| compound | symmetry | theory | DOS near E$_{F}$ (about ±0.4 eV) [states/eV per atom] |
|---|---|---|---|
| Mo$_{3}$NbS$_{4}$Se$_{2}$Te$_{2}$ | P3m1, #156 | HSE06+D3(BJ) | 0.249 |